At the PBEsol+DMFT level, monoclinic Ag₆CrPd₂ in C2/m shows a long-time d-shell moment in the paramagnet (maximum over sites) of 4.495 Bohr magnetons and a maximum equal-time d-shell moment of 4.555 Bohr magnetons. According to PBEsol+DMFT, monoclinic Fe₂Pd₂Pt₃ in C2/m (on the lattice of Fe2Pt3Ni2) has a long-time d-shell moment in the paramagnet (maximum over sites) of 2.412 Bohr magnetons and a maximum equal-time d-shell moment of 2.704 Bohr magnetons. According to PBEsol+DMFT, cubic Cd₃CrTe₄ in P4̄3m has a long-time d-shell moment in the paramagnet (maximum over sites) of 4.346 Bohr magnetons and a maximum equal-time d-shell moment of 4.433 Bohr magnetons. According to PBEsol+DMFT, V2Mo5 in C2/m has a long-time d-shell moment in the paramagnet (maximum over sites) of 0.103 Bohr magnetons, a maximum equal-time d-shell moment of 1.819 Bohr magnetons and a mass enhancement m*/m of 1.144. At the PBEsol+DMFT level, WV2O6 in P42/mnm (-0.75% uniaxial strain along [100]) shows a long-time d-shell moment in the paramagnet (maximum over sites) of 1.908 Bohr magnetons and a maximum equal-time d-shell moment of 2.152 Bohr magnetons. According to PBEsol+DMFT, AgFe2SbTe4 in C2 has a long-time d-shell moment in the paramagnet (maximum over sites) of 2.841 Bohr magnetons and a maximum equal-time d-shell moment of 2.937 Bohr magnetons. At the PBEsol+DMFT level, CoPt7 in I4/mmm (+0.8% biaxial strain in the (001) plane) shows a long-time d-shell moment in the paramagnet (maximum over sites) of 1.790 Bohr magnetons, a maximum equal-time d-shell moment of 1.996 Bohr magnetons and a mass enhancement m*/m of 2.647. According to PBEsol+DMFT, trigonal CoIr₂PdSi₂ in P3m1 (-1% biaxial strain in the (0001) plane) has a long-time d-shell moment in the paramagnet (maximum over sites) of 1.130 Bohr magnetons, a maximum equal-time d-shell moment of 1.649 Bohr magnetons and a mass enhancement m*/m of 2.099. At the PBEsol+DMFT level, tetragonal ordered V₃Al₀.₅Ga₀.₅ in P4̄m2 shows a long-time d-shell moment in the paramagnet (maximum over sites) of 0.508 Bohr magnetons, a maximum equal-time d-shell moment of 1.955 Bohr magnetons and a mass enhancement m*/m of 1.424. According to PBEsol+DMFT, tetragonal Al₄CrFe₅ in P4/mmm has a long-time d-shell moment in the paramagnet (maximum over sites) of 0.592 Bohr magnetons, a maximum equal-time d-shell moment of 2.006 Bohr magnetons and a mass enhancement m*/m of 1.635. According to PBEsol+DMFT, Ni3In in P63/mmc (-1.6% uniaxial strain along [0001]) has a long-time d-shell moment in the paramagnet (maximum over sites) of 0.175 Bohr magnetons, a maximum equal-time d-shell moment of 1.002 Bohr magnetons and a mass enhancement m*/m of 1.844. According to PBEsol+DMFT, LiVOsSn in F-43m has a long-time d-shell moment in the paramagnet (maximum over sites) of 0.073 Bohr magnetons and a maximum equal-time d-shell moment of 1.844 Bohr magnetons. According to PBEsol+DMFT, cubic CoH₆NaSr in F4̄3m has a long-time d-shell moment in the paramagnet (maximum over sites) of 0.032 Bohr magnetons and a maximum equal-time d-shell moment of 1.183 Bohr magnetons. According to PBEsol+DMFT, tetragonal InRh₂Ta₂ in I4/mmm has a long-time d-shell moment in the paramagnet (maximum over sites) of 0.095 Bohr magnetons, a maximum equal-time d-shell moment of 1.214 Bohr magnetons and a mass enhancement m*/m of 1.085. At the PBEsol+DMFT level, tetragonal CoCu₂GaSe₄ in I4̄2m shows a long-time d-shell moment in the paramagnet (maximum over sites) of 1.724 Bohr magnetons and a maximum equal-time d-shell moment of 2.021 Bohr magnetons. At the PBEsol+DMFT level, orthorhombic Al₅Co₆Ti in Cmmm shows a long-time d-shell moment in the paramagnet (maximum over sites) of 0.199 Bohr magnetons, a maximum equal-time d-shell moment of 1.580 Bohr magnetons and a mass enhancement m*/m of 1.438.